{"compound": "Cu₂HfTi₃", "space_group": "P4mm", "system": "neutral Hf-on-Cu antisite defect (13-fold site), supercell of 24 atoms", "method": "DFT (PBEsol)", "average DOS within approximately ±0.4 eV of the Fermi level [states/eV per atom]": 0.916}
{"compound": "As₅Sc₄Ti", "space_group": "I4/m", "system": "neutral As monovacancy (next to 5 Sc and 1 Ti), supercell of 40 atoms", "method": "N12", "average DOS within approximately ±0.4 eV of the Fermi level [states/eV per atom]": 0.416}
{"compound": "tetragonal C₂Y", "space_group": "I4/mmm", "system": "substitutional Ta on the Y site, 1-in-8 replacement", "method": "hybrid DFT (HSE06)", "average DOS within approximately ±0.4 eV of the Fermi level [states/eV per atom]": 0.208}
{"compound": "LaInO", "space_group": "P4/nmm", "system": "neutral H interstitial, 24-atom cell", "method": "r²SCAN+rVV10", "average DOS within approximately ±0.4 eV of the Fermi level [states/eV per atom]": 0.364}
{"compound": "AlMgSn₂Sr", "space_group": "I4̄m2", "system": "substitutional Ga on the Sn site, 1-in-10 replacement", "method": "r²SCAN+SOC", "average DOS within approximately ±0.4 eV of the Fermi level [states/eV per atom]": 0.367}
{"compound": "TaSiC2", "space_group": "P-4m2", "system": "neutral Si vacancy, 32-atom cell", "method": "hybrid DFT (HSE06)", "average DOS within approximately ±0.4 eV of the Fermi level [states/eV per atom]": 0.244}
{"compound": "Mg2Ni3B", "space_group": "R-3m", "method": "MS-PBEl", "average DOS within approximately ±0.4 eV of the Fermi level [states/eV per atom]": 0.432}
{"compound": "Co₃Fe₆NiPt₂", "space_group": "P4mm", "system": "substitutional Ir on the Co site (14-fold site), 16.7% Ir doping", "method": "DFT (r2SCAN)", "remark": "doubtful: it relaxed to a cell whose proportions differ from the given one's by over 8%", "average DOS within approximately ±0.4 eV of the Fermi level [states/eV per atom]": 0.656, "spin polarization ratio near the Fermi energy [%]": -62.50, "net μ_spin per cell [μ_B]": 50.62, "largest on-site spin moment [μ_B]": 3.358}
{"compound": "alpha-FeSi₂", "method": "DFT (r2SCAN)", "average DOS within approximately ±0.4 eV of the Fermi level [states/eV per atom]": 0.376}
{"compound": "Mg₅PtRh₄", "space_group": "P4/mmm", "method": "HSE12", "average DOS within approximately ±0.4 eV of the Fermi level [states/eV per atom]": 0.294}
{"compound": "V5Ru", "space_group": "Cmmm", "method": "LAK", "average DOS within approximately ±0.4 eV of the Fermi level [states/eV per atom]": 0.988}
{"compound": "GeMnTa", "space_group": "P6̄2m", "system": "substitutional W on the Ta site, 1-in-9 replacement", "method": "hybrid DFT (HSE06)", "average DOS within approximately ±0.4 eV of the Fermi level [states/eV per atom]": 0.375, "spin polarization ratio near the Fermi energy [%]": 28.55, "net μ_spin per cell [μ_B]": 29.14, "largest on-site spin moment [μ_B]": 3.616}
{"compound": "Hf₃N₈TiZr₃", "space_group": "R3̄m", "method": "MS0", "remark": "doubtful", "average DOS within approximately ±0.4 eV of the Fermi level [states/eV per atom]": 0.192}
{"compound": "Au₂MgMn", "space_group": "P4/mmm", "method": "DFT (PBEsol)", "average DOS within approximately ±0.4 eV of the Fermi level [states/eV per atom]": 0.424, "spin polarization ratio near the Fermi energy [%]": -30.15, "largest on-site spin moment [μ_B]": 3.934}
{"compound": "AlCo₈In₅Mn₂", "space_group": "P2/m", "method": "HISS", "average DOS within approximately ±0.4 eV of the Fermi level [states/eV per atom]": 0.271, "spin polarization ratio near the Fermi energy [%]": -32.25, "largest on-site spin moment [μ_B]": 4.180}
{"compound": "MnFePtNi", "space_group": "Imm2", "system": "Li substituting for Ni, 1 in 8", "method": "DFT (PBEsol)", "average DOS within approximately ±0.4 eV of the Fermi level [states/eV per atom]": 1.251, "spin polarization ratio near the Fermi energy [%]": -1.22, "net μ_spin per cell [μ_B]": 0.481, "largest on-site spin moment [μ_B]": 2.813}
{"compound": "Ti6GaC", "space_group": "R-3", "system": "N substituting for C, 1 in 4", "method": "DFT (PBEsol)", "average DOS within approximately ±0.4 eV of the Fermi level [states/eV per atom]": 1.047}
{"compound": "Ca₃Ge₂In₃Pd", "space_group": "P31m", "system": "substitutional Si on the Ge site, 1-in-6 replacement", "method": "r²SCAN+SOC", "remark": "doubtful: the k-mesh, or the interpolation on it, may be too coarse", "average DOS within approximately ±0.4 eV of the Fermi level [states/eV per atom]": 0.310}
{"compound": "Si₇Ti₁₀", "space_group": "P3̄1m", "system": "substitutional Al on the Si site (12-fold site), 1-in-14 replacement", "method": "HSE12s", "average DOS within approximately ±0.4 eV of the Fermi level [states/eV per atom]": 0.556}
{"compound": "Pd₂Si₂U", "space_group": "Fmmm", "method": "DFT (LDA)", "average DOS within approximately ±0.4 eV of the Fermi level [states/eV per atom]": 1.561, "largest on-site spin moment [μ_B]": 1.796, "experimental value": "Pd2Si2U (ThCr2Si2 type, I4/mmm): ordered moment = 1.9 μB (for U, 8 K, elastic neutron scattering)"}
{"compound": "Ta", "space_group": "Im3̄m", "system": "Y substitutional, 1-in-32 replacement", "method": "DFT (r2SCAN)", "average DOS within approximately ±0.4 eV of the Fermi level [states/eV per atom]": 1.262}
{"compound": "Ca₂Ir₃P₄Rh", "space_group": "C222", "system": "substitutional Te on the P site (site 1 of 3), 1-in-12 replacement", "method": "DFT (r2SCAN)", "average DOS within approximately ±0.4 eV of the Fermi level [states/eV per atom]": 0.443}
{"compound": "Pt2Se3Te", "space_group": "P1", "system": "neutral Pt vacancy (next to 4 Se and 2 Te), 36-atom cell", "method": "HSE06+D3(BJ)", "average DOS within approximately ±0.4 eV of the Fermi level [states/eV per atom]": 0.172}
{"compound": "CaCuO2", "space_group": "P4/mmm", "system": "F substituting for O, 1 in 16", "method": "DFT (r2SCAN)", "average DOS within approximately ±0.4 eV of the Fermi level [states/eV per atom]": 0.160}
{"compound": "CuMg₃Sc₄", "space_group": "P4/mmm", "system": "substitutional Cd on the Mg site (13-fold site), 1-in-12 replacement", "method": "HSE12", "average DOS within approximately ±0.4 eV of the Fermi level [states/eV per atom]": 0.511}
{"compound": "AgCo₃Cu₃", "space_group": "P6₃mc", "system": "substitutional Mn on the Cu site (site 1 of 3), 5.56% Mn doping", "method": "DFT (r2SCAN)", "average DOS within approximately ±0.4 eV of the Fermi level [states/eV per atom]": 0.508, "spin polarization ratio near the Fermi energy [%]": -47.33, "largest on-site spin moment [μ_B]": 3.714}
{"compound": "Al₃Cu₂Ir₂Ni", "space_group": "Cmm2", "system": "neutral Ir-on-Cu antisite defect, supercell of 32 atoms", "method": "r²SCAN+rVV10", "average DOS within approximately ±0.4 eV of the Fermi level [states/eV per atom]": 0.483}
{"compound": "OSn₂Ti₆", "space_group": "Fm3̄m", "method": "r²SCAN+D3(BJ)-ATM", "average DOS within approximately ±0.4 eV of the Fermi level [states/eV per atom]": 1.066}
{"compound": "Ag₂Ba₃", "space_group": "R3̄", "system": "substitutional Au on the Ag site, 1-in-12 replacement", "method": "DFT (r2SCAN)", "average DOS within approximately ±0.4 eV of the Fermi level [states/eV per atom]": 0.983}
{"compound": "Ni₇V", "space_group": "Amm2", "method": "DFT (PBEsol)", "average DOS within approximately ±0.4 eV of the Fermi level [states/eV per atom]": 1.587}
{"compound": "WMo3Cu2Al10", "space_group": "Cmmm", "system": "neutral W-on-Mo antisite (next to 12 Al), 32-atom cell", "method": "vdW-DF3-opt2", "average DOS within approximately ±0.4 eV of the Fermi level [states/eV per atom]": 0.188}
{"compound": "InPd₂Pt", "space_group": "P4/mmm", "method": "DFT (PBEsol)", "average DOS within approximately ±0.4 eV of the Fermi level [states/eV per atom]": 0.764, "polycrystalline shear modulus in the Voigt-Reuss-Hill approximation [GPa]": 58.22, "Young's modulus (Voigt–Reuss–Hill average) [GPa]": 158.5, "elastic constant C11 [GPa]": 238.0, "elastic constant C12 [GPa]": 163.6, "elastic constant C13 [GPa]": 170.7}